* gaseous Pd(O2CH), name: (formato)palladium: ωB97M-V//ωB97X-D3(BJ) (remark: not checked against measurements) ionisation energy (vertical) 9.54 eV, ionization energy (adiabatic) 9.14 eV, adiabatic electron affinity EA_ad (anion undergoes rearrangement) 1.49 eV, vertical photodetachment energy of the anion in its rearranged form 1.99 eV
* aqueous [Ru(C2H4NO2)2(H2O)2]⁺, octahedral, doublet, ligand bound by 2 amine N and 2 carboxyl O; ligand, in any protonation state: glycinate: B3LYP-D4/C-PCM with no outer waters r(O–H) for the most positive H 0.972 angstrom, ZPVE 510.6 kJ/mol, coordination number of Ru 6
* Si2CN4 (silicon carbodiimide nitride) (Aea2), P incorporated on the C sublattice: DD-RSH-CAM (remark: this method missed its lab check on levels) ZPL of the conduction-band-to-defect transition (initial charge state 0) 4.25 eV, lattice relaxation energy for electron capture by the 0 charge state 0.95 eV, mean phonon energy of the q → q − 1 electron-capture transition with q = 0 101 meV, S (Huang–Rhys, lower bound) for e⁻ capture at q = 0 9.5, classical NMP barrier (e⁻ capture, initial charge state 0) 2.85 eV, E_em (radiative e⁻ capture, initial charge 0) 3.30 eV
* an O vacancy in amorphous In-Ga-Zn oxide (In:Ga:Zn = 2:3:1), 174-atom sample no. 4: HSE06 + transition-state theory with r2SCAN prefactors (remark: a learned potential made the glass; not checked against measurements; corrected for the glass's own relaxation) activation energy for defect diffusion (charge +2, 100–400 °C) 1.21 eV, log10 of the pre-exponential factor of the diffusion coefficient in cm²/s, q = +2, from 100 to 400 °C -0.8
* anatase titanium(IV) oxide, Y incorporated on the Ti sublattice, charge +1, spin 1, about D2d symmetry, nucleus: O with 2 Ti at 2.13 to 2.14 Å and 1 Y at 2.33 Å, with the most spin, mean of 2 alike: r2SCAN on HSE06 geometries (remark: a lower, rearranged state exists; in a test radical the isotropic part was over 25% off the all-electron value) isotropic ¹⁷O hyperfine constant A_iso -49.0 MHz, oxygen-17 anisotropic hyperfine constant b, defined by A∥ = a + 2b -62.0 MHz
* added Mo atom in a-Ta75Si25, initially placed in the largest voids and relaxed, averaged over sites: r²SCAN (remark: a learned potential made the glass) q_Bader(Mo) at the lowest-barrier saddle point -0.50 e, Mo Bader volume in the transition state for the lowest-barrier migration hop 17.4 Å^3, Mo magnetic moment at the saddle point of the easiest hop 0.0 μB, d_min(Mo–X), X = any atom, at the lowest-energy-barrier saddle point 2.45 angstrom
* clean TiN(100), C atom (bonded to 3 H and C; one of 2 alike) of intact adsorbed iPrOH, adsorbate coverage of 0.86 per nm²: RPBE ΔSCF on r2SCAN+rVV10 geometries (remark: not checked against measurements; the hole is probably overscreened in this small cell) core-level C 1s binding-energy shift (relative to C bonded to 3 H and C in gaseous iPrOH, after adding the adsorbate-free surface's work function) -1.61 eV
* the gas-phase dissociative ionization e⁻ + BMeCl2 → BCl2⁺ + CH3 + 2 e⁻: PBE0-D3(BJ)//ωB97X-D3(BJ) (remark: not checked against measurements) 0 K thermochemical limit for the reaction 11.85 eV
* clean NiAl(110), surface Ni atom (bonded to 6 Al and 4 Ni, and to Ga of the adsorbate; 0.2 Å below the adsorbate-free surface's top heavy atom; one of 2 alike) beside reacted GaMe3 (split into C2H6Ga (on Ni) and CH3 (on Al and Ni)), adsorbate coverage of 1.08 per nm²: r2SCAN ΔSCF on r2SCAN+rVV10 geometries (remark: its lab check passed, but had no case like this; other products may be lower) Ni 2p3/2 core-level binding energy relative to E_F (calibrated against one experimental peak) 852.85 eV, Ni 2p3/2 BE shift from the substrate signal -0.03 eV, Ni 2p3/2 XPS shift due to initial-state effects, measured from the substrate's own peak -0.08 eV, core-hole screening contribution to the Ni 2p3/2 BE shift relative to the substrate signal 0.05 eV
* gas-phase dissociative electron attachment e⁻ + Ge(vinyl)2 → Ge(vinyl) + C2H3⁻: B2GP-PLYP-D3(BJ)//ωB97X-D3(BJ) (remark: not checked against measurements) 0 K thermochemical limit for the reaction 2.67 eV
* clean a-InGaZnO4 slab, Si atom (in ClH2Si; bonded to 2 H and Cl, and to O of the surface) of reacted SiH2Cl2 (split into ClH2Si (on O and Zn) and Cl (on Ga)), adsorbate coverage of 0.86 per nm²: r2SCAN ΔSCF on r2SCAN+rVV10 geometries (remark: not checked against measurements; one small patch, and a learned potential made the glass; other products may be lower) Si 2p3/2 XPS chemical shift vs. Si bonded to 2 H and 2 Cl in SiH2Cl2 vapor -0.80 eV, Si 2p3/2 core-level shift in the initial-state approximation, referenced to Si with 2 H and 2 Cl bonded neighbours in gaseous SiH2Cl2 0.18 eV, core-hole screening contribution to the Si 2p3/2 BE shift (referenced to Si with 2 H and 2 Cl bonded neighbors in SiH2Cl2 vapor) -0.98 eV
* RuAl (ruthenium monoaluminide) (Pm-3m), freestanding 1.05 nm thick membrane with (110) surface orientation, made, slab of 5 atomic layers, ordered O adlayer (7.9 atoms/nm²) on the top surface: r²SCAN (remark: this method missed its lab check on elements' work functions; magnetic here, unlike the bulk, perhaps spuriously) mean work function φ (upper and lower surfaces) 5.28 eV
* Si–O scission by HF2⁻(aq) at the SiF2-O linkage of the ring cluster SiF2O(SiH2O)2 representing strained SiO2, associative pathway, 3 additional explicit waters, etchant concentration 1 mol/L: PBE0-D3(BJ)/SMD//B3LYP-D4 (remark: this method missed its lab check) reactant-complex free energy at 25 °C, referenced to the free reactants 25.0 kJ/mol, ΔG of TS1 for Si-F bond formation at 25 °C with respect to the separate reactants 30.6 kJ/mol, free energy of intermediate 1 (adduct) at 25 °C with respect to the separated reactants 11.4 kJ/mol, G(TS2) − G(separated reactants) for the Si–O bond-forming and H-transfer step at 25 °C 25.2 kJ/mol, free energy of intermediate 2 (an adduct) with respect to the isolated reactants at 25 °C 10.9 kJ/mol, ΔG(separated reactants → TS3) at 25 °C with 2 H transfers in TS3 20.0 kJ/mol
* Al (Fm-3m), H-N pair (interstitial H and interstitial N), 108-site supercell: RPBE on rescaled r2SCAN geometries (remark: not checked against measurements; takes r2SCAN's k-mesh correction, which is too large for this functional; only an order of magnitude, with no vibrational entropy) log₁₀ K_pair at 100 °C (dilute-limit equilibrium ratio of pair concentration to the product of isolated-solute concentrations, all per host atom) 2.4, log₁₀ K_pair at 400 °C (dilute-limit equilibrium ratio of pair concentration to the product of isolated-solute concentrations, all per host atom) 1.8
* Mg and Hf co-doped wurtzite AlN (16.7% and 16.7% of cation sites, respectively), (0001) thin film under +1% biaxial strain, one quasirandom Al32Mg8Hf8N48 supercell: LDA (remark: not checked against measurements) a lattice parameter 3.251 angstrom, c-axis lattice parameter 4.922 angstrom
* the gas-phase dissociation Mo(PhEt)(CO)2 → Mo(CO)2 + PhEt, PhEt: ethylbenzene: PBE0-D3(BJ)//ωB97X-D3(BJ) (remark: not checked against measurements; a ground state's spin is unsure) BDE(0 K) 3.00 eV
* SiO2 on the polar faces of 4H-SiC (model 3), Si atom (bonded to 4 O at 1.61 to 1.63 Å; 5.3 Å into the amorphous SiO2 from the interface at the C face (000-1) of 4H-SiC) in a stack: PBEsol ΔSCF on HSE06 geometries (remark: atoms' shifts narrowly missed their lab check; one small model of the interface; the frozen core made Si's shifts 12% too large in test molecules; includes this model's interface dipole) Si 2p core-level shift with respect to the mean binding energy in the 4H-SiC interior 2.79 eV, Si 2p BE shift excluding final-state screening, referenced to the mean line in the interior of the 4H-SiC 1.19 eV, final-state screening component of the Si 2p XPS shift from the mean line in the bulk-like region of the 4H-SiC 1.60 eV
* second transition state in the aqueous cleavage of the Si-O bond of SiF2-O in the ring SiF2O(SiH2O)2 (a cluster model of strained SiO2) by acid hydrolysis with H3O⁺, 3 further explicit waters, etchant at 1 mol/L, associative path; at this point: 2 H transfers: B3LYP-D4/C-PCM silicon–oxygen separation along the bond to the leaving group 1.888 angstrom, imag. freq. (abs. value) 392 cm^-1
* aqueous species C4H13N3, singlet; ligand, in any protonation state: diethylenetriamine: B3LYP-D4/C-PCM with no outer waters r(N–H) for the most positive H 1.021 angstrom, ZPVE 483.0 kJ/mol
* a-InGaO (In:Ga = 1:1), O atom (bonded to 3 In and 1 Ga at 1.93 to 2.43 Å), defect-free quenched configuration #2: r2SCAN with semicore states (remark: such values missed their lab check; a learned potential made the glass) nuclear quadrupole coupling constant C_Q of ¹⁷O -4.13 MHz
* fragmentation of an isolated SbO(OH) molecule into SbO⁻ and OH upon electron attachment: B2GP-PLYP-D3(BJ)//ωB97X-D3(BJ) (remark: not checked against measurements) 0 K thermochemical limit for the reaction 2.20 eV
* surface reaction CH2NCH(ads) → CH2NC(ads) + H(ads) on the Mo/N-terminated (001) plane of β-Mo2N: harmonic transition-state theory on r2SCAN+rVV10//rev-vdW-DF2 (remark: the same calculation in rev-vdW-DF2 missed its lab check on barriers; the program warned about an electronic state) log10 k_f(200 °C) in s⁻¹ 8.2, log10 k_f(300 °C) in s⁻¹ 9.1, log10 k_f(400 °C) in s⁻¹ 9.7, log10(k_rev/s⁻¹) at 300 °C, per site at unit coverages 9.1
* In2O3 (amorphous), nearest metal to an H on metal at an O vacancy holding two H (charge 0): r²SCAN (remark: such values missed their lab check, which had only other elements; a learned potential made the glass; some sites aren't minima in HSE06; some sites include a lasting rearrangement of the glass) 8-site mean of the magnitude of C_Q = eQV_zz/h for In-115 where the atom in question is In 268 MHz, smallest absolute ¹¹⁵In quadrupole coupling constant C_Q among 8 sites where the atom is In 141 MHz, unsigned quadrupolar coupling C_Q of the ¹¹⁵In nucleus, greatest value among 8 sites where the species is In 465 MHz, 1σ dispersion in the magnitude of C_Q (e²qQ/h) for ¹¹⁵In over 8 indium sites 97 MHz
* elementary step O2* → 2O* on Ru(0001) with an O precoverage of 11.8 × 10¹⁴ atoms/cm², A = 1.02 nm²: harmonic transition-state theory on r2SCAN+rVV10//rev-vdW-DF2 (remark: the same calculation in rev-vdW-DF2 missed its lab check on clean surfaces' barriers; any barrier to entering the layer is left out) decadic logarithm of the reactive sticking coefficient at 300 °C in the absence of blocking by the layer 0.0
* clean (110) surface of molybdenum, reaction [C4H10N]* + MoCl5 → Cl* + [C4H10N]MoCl4* at a full inhibitor layer of butylamine (bound by BuNH2 → C4H10N* + ½ H2; 5.9 per nm²), less one molecule per cell,, A = 1.54 nm², P = 10 Pa: transition-state theory on r2SCAN+rVV10 (remark: not checked against measurements; from a constrained structure, not a true saddle; the top may be a constrained point on the way into the layer; with estimated vibrations) base-10 logarithm of the reverse rate coefficient in s⁻¹ at 400 °C -8.3, log10 of the reaction probability per surface collision at 400 °C 0.0
* reaction Rh(acac)3* → Rh(CH3C(O)CHC(CH2)O)(acac)2* + H* on Rh(111) precovered with 15.9 Si per nm², 1.57 nm² cell, acac: acetylacetonate: RPBE//rev-vdW-DF2 (remark: this method puts whole depositions too far uphill) energy of reaction with all species adsorbed separately 1.46 eV
* gas-phase reaction BH2(OEt) → BH2(OH) + C2H4: transition-state theory on r2SCAN-D4//PBE0-D3(BJ) (remark: not checked against measurements) log10[k∞(200 °C)/s⁻¹] -13.1, log10[k∞(300 °C)/s⁻¹] -8.4, log10[k∞(400 °C)/s⁻¹] -5.1
* gas-phase dissociative electron attachment e⁻ + AlCl2(NEtMe) → AlCl(NEtMe)⁻ + Cl: ωB97M-V//ωB97X-D3(BJ) (remark: not checked against measurements) 0 K thermochemical limit for the reaction 3.34 eV
* C2H6 adsorbed on the Ir(211) surface: r2SCAN+rVV10//rev-vdW-DF2 (remark: the same calculation in rev-vdW-DF2 missed its lab check) chemisorption or physisorption energy (negative if bound) -0.57 eV, E_form using CH4 gas and H2 gas as references 0.24 eV
* amorphous oxide with a metal composition of In:Ga:Zn = 2:1:3, O atom (neighbours Zn at 2.01 Å (which has 4 O), Zn at 2.04 Å (5 O), In at 2.12 Å (5 O), In at 2.15 Å (5 O); 2.12 Å from the defect) at an O vacancy (charge +2; the missing O was bonded to 1 In, 1 Ga and 2 Zn; nearest metals Zn at 1.8 Å, In at 2.1 Å, Zn at 2.5 Å, Ga at 2.7 Å and Zn at 3.1 Å): HSE06 on r2SCAN geometries (remark: such values missed their lab check; a learned potential made the glass; includes a lasting rearrangement of the glass) nuclear quadrupole coupling constant C_Q of ¹⁷O 3.57 MHz, η_Q 0.63
* PtF6* -> PtF5* + F* on PtSi(011) with Si termination, in the b < a < c setting: harmonic transition-state theory on optB88-vdW//rev-vdW-DF2 (remark: the same calculation in rev-vdW-DF2 missed its lab check on barriers; it probably has a faster way to split; further bonds break past the saddle) log10 k_f(200 °C) in s⁻¹ 13.0, log10 k_f(300 °C) in s⁻¹ 13.0, log10 k_f(400 °C) in s⁻¹ 13.0, log10(k_rev/s⁻¹) at 300 °C, per site at unit coverages -9.4, log10 of the probability of reaction per surface impingement from the gas at 300 °C 0.0
* a-SiO2 with an OH site density of 4.1 sites/nm², reaction C2F3O2* + H* → CF3COOH at a full inhibitor layer of CF3COOH (bound by CF3COOH + OH* → C2O2F3* + H2O; 3.4 per nm²), supercell area of 1.45 nm²: r2SCAN+rVV10 (remark: this method missed its lab check on layers' densities and losses; a lower path may exist; one patch of a glass that a learned potential made; the products lie above the transition state; the slab has a lower form) barrier height 0.63 eV